Within BEEF-vdW on rescaled rev-vdW-DF2 geometries, the atomic H adsorbate on the Ir(100) slab (H coverage 1.7 atoms/nm², lowest-energy site) (remark: the same calculation in rev-vdW-DF2 missed its lab check on pure metals; the real surface reconstructs, unlike this one; not fully relaxed) is found to have an adsorption energy of H relative to ½ H₂(g) (negative = exothermic) of -0.45 eV. Within transition-state theory on r2SCAN on r2SCAN+rVV10 geometries, one CO2 molecule in Si₄₀O₄₀N₁₈C₁₀H₁₄ model of amorphous SiOCN with 11 at.% hydrogen (remark: not checked against measurements; the glass is a bond-switching model; may hold only below about 10^3 Pa; for the intact gas, which may also react with the glass; uncertain by an order of magnitude or more; a real film may be far more permeable) is found to have a dilute-gas permeability at 25 °C (log10 of the value in mol/(m s Pa), median of 5 cells) of -33.0.